compound	symmetry	method	excess enthalpy over a mechanical mixture of R32 Ba3Lu4O9 and R32 Sr3Lu4O9 [meV per atom]
BaLu4O9Sr2	R32	DFT-PBEsol	-5.192